We ran DFT-r2SCAN on VCrB2 in Amm2 (under an applied pressure of 2.5 GPa) and found that its longest distance from V to its first shell of neighbours is 2.267 Å and its change in volume is -0.813 %. When Ba2V3O9 in P2_1 (uniaxial strain ∥ [001]: +1.5%) is calculated with DFT-r2SCAN, the longest distance from V to its first shell of neighbours is 1.827 Å. We ran r2SCAN+D3(BJ) on VClBr3 in Pmn2_1 (under an applied pressure of 2 GPa) and found that its longest distance from V to its first shell of neighbours is 2.270 Å and its change in volume is -14.11 %. When V4NiPd in Cmmm (-3% biaxial strain in the (001) plane) is calculated with DFT-r2SCAN, the longest distance from V to its first shell of neighbours is 2.786 Å and the strain normal to the (001) plane is 5.309 %. We ran DFT-r2SCAN on NbVO5 in Pmn2_1 ((001) biaxial strain, ε = +2.4%) and found that its longest distance from V to its first shell of neighbours is 1.743 Å and its strain normal to the (001) plane is -1.879 %. We ran DFT-r2SCAN on V3B4 in Immm and found that its longest distance from V to its first shell of neighbours is 2.350 Å. We ran DFT-r2SCAN on paramontroseite vanadium dioxide in Pnma ((001) biaxial strain, ε = +1%) and found that its longest distance from V to its first shell of neighbours is 2.079 Å and its strain normal to the (001) plane is -0.817 %. When VNi in P2_1/m (uniaxial strain ∥ [010]: -0.8%) is calculated with DFT-r2SCAN, the longest distance from V to its first shell of neighbours is 2.777 Å and the mean transverse strain is 0.216 %. We ran DFT-r2SCAN on indium vanadate-III (uniaxial strain ∥ [100]: +0.8%) and found that its longest distance from V to its first shell of neighbours is 1.776 Å and its mean transverse strain is -0.353 %. When MoPt2-type VPt2 ((010) biaxial strain, ε = -0.75%) is calculated with DFT-r2SCAN, the longest distance from V to its first shell of neighbours is 2.815 Å and the strain normal to the (010) plane is 0.874 %. When V2Al in Cmcm (under an applied pressure of 6 GPa) is calculated with DFT-r2SCAN, the longest distance from V to its first shell of neighbours is 3.121 Å and the change in volume is -3.319 %. When thallium(I) orthovanadate in Imm2 (uniaxial strain ∥ [100]: +1.5%) is calculated with DFT-r2SCAN, the longest distance from V to its first shell of neighbours is 1.733 Å and the mean transverse strain is -0.503 %. When NbVB8 in C2/m (under an applied pressure of 3 GPa) is calculated with DFT-r2SCAN, the longest distance from V to its first shell of neighbours is 2.312 Å and the change in volume is -1.183 %. When TaVGa in Imma is calculated with DFT-r2SCAN, the longest distance from V to its first shell of neighbours is 2.532 Å.